Zn4SnGeO8 (I-4m2, no. 119), bismuth-for-zinc substitution, 1 in 8 / SevenNet-l3i5+D3(BJ) (machine-learned potential) / substitution energy E_sub: 1.96 eV